Calculated properties

Within EAM (force field), Cu12Al3Ti (#42) (+1% uniaxial strain along [100]) (remark: doubtful: it relaxed to a cell whose proportions differ from the given one's by over 8%) is found to have a V/N of 13.4 Å³ per atom.